{"formula": "β-trisilicon tetranitride", "case": "pair made of a substitutional B impurity at the Si site and a Si-on-N antisite defect (B_{Si}–Si_{N}), charge +2, C1 symmetry", "xc": "RPBE at r²SCAN's lattice", "⟨d(B–N)⟩ over 2 N neighbors of the defect B [Å]": 1.454}